Calculated properties

DFT (r2SCAN) predicts that MoMnNi6 in P4/mmm has a states at the Fermi level per eV per atom of its element (Mo 4d) of 0.91, a states at the Fermi level per eV per atom of its element (Mn 3d) of 0.052 and a states at the Fermi level per eV per atom of its element (Ni 3d) of 0.27.
DFT (r2SCAN) gives KAg₂RhF₆ in R3̄ a formation energy of -1.83 eV per atom.
DFT (r2SCAN) gives YMgSi2 in I41/amd a reflectance (450 nm) of 50 %, a reflectance (550 nm) of 51 %, a reflectance (633 nm) of 52 % and a reflectance (650 nm) of 52 %.
DFT (r2SCAN) predicts that AgZn₂Ga₈ in C2/m has a width of hyperbolic range of 0.00 eV and a mean interband ε2 from 800 to 2500 nm of 77.